{"compound": "hexagonal Ti3Ir2Ge3", "space_group": "#189", "system": "Si_Ge center, on 1 of 9 sublattice sites", "method": "MS-PBEl", "density of states N(E) averaged over approximately EF ± 0.4 eV [states/eV per atom]": 0.574}
{"compound": "cubic V6IrAl", "space_group": "#200", "system": "neutral antisite vanadium on the Ir sublattice, 32 atoms per supercell", "method": "r²SCAN", "density of states N(E) averaged over approximately EF ± 0.4 eV [states/eV per atom]": 0.884}
{"compound": "orthorhombic CaMgFe6O10", "space_group": "#38", "method": "PBEsol", "density of states N(E) averaged over approximately EF ± 0.4 eV [states/eV per atom]": 0.607, "spin polarization ratio near the Fermi energy [%]": -78.72, "maximum local spin moment [μ_B]": 3.650}
{"compound": "orthorhombic CdHgOSe", "space_group": "#29", "method": "PBEsol", "density of states N(E) averaged over approximately EF ± 0.4 eV [states/eV per atom]": 0.240}
{"compound": "cubic SrMoF6", "space_group": "#225", "method": "r2SCAN+rVV10", "remark": "doubtful: the average over energy may be far from the value at the Fermi level itself, and can even change the other way", "density of states N(E) averaged over approximately EF ± 0.4 eV [states/eV per atom]": 0.518}
{"compound": "orthorhombic MgSc6Cu5", "space_group": "#65", "system": "V_Cu[0] center (site 3 of 3), 36 atoms per supercell", "method": "PBEsol", "density of states N(E) averaged over approximately EF ± 0.4 eV [states/eV per atom]": 0.927}
{"compound": "orthorhombic W2MoVTe8", "space_group": "#44", "system": "v_W[0] center, 24 atoms per supercell", "method": "rVV10", "density of states N(E) averaged over approximately EF ± 0.4 eV [states/eV per atom]": 0.640, "spin polarization ratio near the Fermi energy [%]": -7.42, "total magnetic moment per cell [μ_B]": 1.461, "maximum local spin moment [μ_B]": 0.732}
{"compound": "monoclinic ordered Sn0.25Ge0.75", "space_group": "#8", "system": "P_Ge center (site 4 of 12), on 1 of 36 sublattice sites", "method": "MS-B86bl", "density of states N(E) averaged over approximately EF ± 0.4 eV [states/eV per atom]": 0.115}
{"compound": "tetragonal NbIr", "space_group": "#123", "method": "BLYP", "density of states N(E) averaged over approximately EF ± 0.4 eV [states/eV per atom]": 0.895}
{"compound": "monoclinic ZrSi2", "space_group": "#15", "system": "Li_Si center (next to 4 Si and 4 Zr), on 1 of 20 sublattice sites", "method": "rMS-RPBEl", "density of states N(E) averaged over approximately EF ± 0.4 eV [states/eV per atom]": 0.234}
{"compound": "monoclinic Co2Ni2Ge3Si5", "space_group": "#8", "system": "Fe_Co center (next to 4 Ge and 4 Si), 16.7% Fe doping", "method": "SG4", "density of states N(E) averaged over approximately EF ± 0.4 eV [states/eV per atom]": 0.282}
{"compound": "tetragonal PtPdNi2Si2", "space_group": "#99", "system": "Co_Ni center, on 1 of 8 sublattice sites", "method": "r2SCAN+rVV10", "density of states N(E) averaged over approximately EF ± 0.4 eV [states/eV per atom]": 0.186}
{"compound": "orthorhombic Mg2YAg", "space_group": "#63", "method": "OFR2", "density of states N(E) averaged over approximately EF ± 0.4 eV [states/eV per atom]": 0.633}
{"compound": "rhombohedral Ti3VWC5", "space_group": "#160", "system": "v_V[0] center, 40 atoms per supercell", "method": "r²SCAN", "density of states N(E) averaged over approximately EF ± 0.4 eV [states/eV per atom]": 0.270}
{"compound": "tetragonal Ba2Zn4Ga3Si", "space_group": "#115", "system": "V_Ga[0] center (4-fold site), 30 atoms per supercell", "method": "r²SCAN", "density of states N(E) averaged over approximately EF ± 0.4 eV [states/eV per atom]": 0.409}
{"compound": "trigonal TiMnTe4", "space_group": "#164", "system": "Ti_Te[0] center (next to 3 Mn), 24 atoms per supercell", "method": "rVV10", "remark": "doubtful", "density of states N(E) averaged over approximately EF ± 0.4 eV [states/eV per atom]": 0.664, "spin polarization ratio near the Fermi energy [%]": -9.74, "total magnetic moment per cell [μ_B]": 9.746, "maximum local spin moment [μ_B]": 3.144}
{"compound": "rhombohedral ordered InTe0.5Se0.5", "space_group": "#166", "system": "V_In[0] center, 28 atoms per supercell", "method": "LDA", "density of states N(E) averaged over approximately EF ± 0.4 eV [states/eV per atom]": 0.416}
{"compound": "tetragonal SrPd4Bi2", "space_group": "#140", "system": "H_i[0] center, 28 atoms per supercell", "method": "r2SCAN+D3(BJ)-ATM+SOC", "density of states N(E) averaged over approximately EF ± 0.4 eV [states/eV per atom]": 0.464}
{"compound": "SrPdSi", "space_group": "P213", "method": "HSE06", "density of states N(E) averaged over approximately EF ± 0.4 eV [states/eV per atom]": 0.231}
{"compound": "tetragonal IrNi3", "space_group": "#123", "system": "In_Ir center, on 1 of 8 sublattice sites", "method": "r²SCAN", "density of states N(E) averaged over approximately EF ± 0.4 eV [states/eV per atom]": 1.151, "spin polarization ratio near the Fermi energy [%]": -48.04, "total magnetic moment per cell [μ_B]": 22.54, "maximum local spin moment [μ_B]": 0.893}
{"compound": "Ir4Ga3Al", "space_group": "P4/mmm", "system": "neutral He interstitial, 32-atom cell", "method": "MS-PBEl", "remark": "doubtful", "density of states N(E) averaged over approximately EF ± 0.4 eV [states/eV per atom]": 0.257}
{"compound": "monoclinic Ti8Al3", "space_group": "#12", "method": "r²SCAN", "density of states N(E) averaged over approximately EF ± 0.4 eV [states/eV per atom]": 0.986}
{"compound": "cubic Fe7Al4Ge6", "space_group": "#229", "system": "Cu_Fe center (6-fold site), on 1 of 14 sublattice sites", "method": "r²SCAN", "remark": "doubtful", "density of states N(E) averaged over approximately EF ± 0.4 eV [states/eV per atom]": 0.439, "spin polarization ratio near the Fermi energy [%]": -28.17, "total magnetic moment per cell [μ_B]": 18.77, "maximum local spin moment [μ_B]": 1.952}
{"compound": "tetragonal Zr4MoIn3", "space_group": "#123", "method": "HSE06", "density of states N(E) averaged over approximately EF ± 0.4 eV [states/eV per atom]": 0.509}
{"compound": "Cu2Ge", "space_group": "P4/nmm", "system": "neutral Cu vacancy (12-fold site), 24-atom cell", "method": "PBEsol", "density of states N(E) averaged over approximately EF ± 0.4 eV [states/eV per atom]": 0.338}
{"compound": "monoclinic Sr2CaZn9", "space_group": "#12", "system": "V_Sr[0] center, 36 atoms per supercell", "method": "HSE06", "density of states N(E) averaged over approximately EF ± 0.4 eV [states/eV per atom]": 0.399}
{"compound": "orthorhombic AgCu4AuSn2", "space_group": "#38", "method": "r²SCAN", "density of states N(E) averaged over approximately EF ± 0.4 eV [states/eV per atom]": 0.254}
{"compound": "monoclinic Pt2Ni3CuAl6", "space_group": "#8", "system": "Ga_Pt center (next to 8 Al, 1 Cu, 4 Ni and 1 Pt), on 1 of 6 sublattice sites", "method": "HISS", "density of states N(E) averaged over approximately EF ± 0.4 eV [states/eV per atom]": 0.181}
{"compound": "monoclinic Ca2MgNi2", "space_group": "#12", "system": "Zn_Mg center, on 1 of 7 sublattice sites", "method": "PBEsol", "density of states N(E) averaged over approximately EF ± 0.4 eV [states/eV per atom]": 0.498}
{"compound": "orthorhombic ScMo2Al2In2", "space_group": "#44", "method": "PBEsol", "density of states N(E) averaged over approximately EF ± 0.4 eV [states/eV per atom]": 0.536, "Hill-averaged shear modulus GH [GPa]": 71.95, "Young's modulus (Voigt–Reuss–Hill average) [GPa]": 182.9, "maximum zone-centre vibrational frequency of the computational cell [cm⁻¹]": 340.1, "mixing energy relative to ScMo2Al4 and ScMo2In4 in the I4/mmm structure [meV atom⁻¹]": 34.98, "Poisson's ratio (Voigt–Reuss–Hill average)": 0.271}
{"compound": "tetragonal Mo5Sb4", "space_group": "#87", "system": "Si_Sb center, on 1 of 12 sublattice sites", "method": "HSE06", "density of states N(E) averaged over approximately EF ± 0.4 eV [states/eV per atom]": 0.406}
{"compound": "tetragonal Ba2AuSb", "space_group": "#123", "system": "Sr_Ba center, 25% Sr doping", "method": "revTPSS", "density of states N(E) averaged over approximately EF ± 0.4 eV [states/eV per atom]": 0.374}